Computed values

orthorhombic CaHf2TaO6 (No. 71) by r²SCANh => theoretical band gap 1.89 eV
monoclinic Nb3C3Sb (No. 11) by r2SCAN meta-GGA => theoretical band gap 0.00 eV
Lu2NiO5 (C2/m) by r²SCAN+U => theoretical band gap 0.97 eV
tetragonal Li5InTe4 (No. 111) by HSE06 hybrid DFT => theoretical band gap 1.39 eV